First-principles data

According to DFT (PBEsol), Pr2O2S (praseodymium oxysulfide) [#164] has a net spin moment of 0.80 Bohr magnetons per atom.